| Compound | Symmetry | Case | Functional | Remark | Surface energy γ [J/m²] |
|---|---|---|---|---|---|
| (110) ordered Cd₀.₇₅Hg₀.₂₅Se surface | Pmc2₁, no. 26 | t_film = 11.3 Å | vdW-DF-cx | doubtful: it includes the strain energy of another functional's geometry | 0.35 |
| BaPdO3 | C2/m | (010) surface, 5.6 Å film | HSE | - | 0.68 |
| palladium telluride Pd₃Te₂ | R32, no. 155 | (0001) surface plane, t_film = 5.3 Å | r²SCAN | - | 0.98 |
| (112̄0) ordered Mg₀.₂₅Cd₀.₂₅Hg₀.₅Te surface | R3m, no. 160 | t_film = 4.6 Å | PET-OMat-S+D3(BJ) (machine-learned potential) | - | 0.30 |
| (010) CdHg₂S₂Se surface | Cmc2₁, no. 36 | t_film = 7.3 Å | GGA-PBEsol | - | 0.23 |
| ScSeS | C2/m | (110) surface, 14.5 Å film | GGA-PBEsol | - | 0.71 |
| V₅CoPt₄ intermetallic | P4/mmm, no. 123 | (110) surface plane, t_film = 5.6 Å | r2SCAN+rVV10 | - | 3.12 |
| Pt7Au2 | P-31m | (0001) surface, 6.9 Å film | r²SCAN | - | 1.63 |
| hafnium titanium nitride HfTiN | P3m1, no. 156 | (112̄0) surface plane, t_film = 12.4 Å | HSEsol | doubtful: it includes the strain energy of another functional's geometry | 2.48 |
| Ti3Au5 | P4/mmm | (110) surface, 9.6 Å film | r²SCAN | doubtful | 1.26 |
| PdCu₃Ga₃ intermetallic | P6₃/m, no. 176 | (0001) surface plane, t_film = 8.3 Å | PET-OMAD-S (machine-learned potential) | - | 1.01 |
| RuRh₂Pt intermetallic | I4/mmm, no. 139 | (100) surface plane, t_film = 3.8 Å | optB86b-vdW | doubtful: it includes the strain energy of another functional's geometry | 2.87 |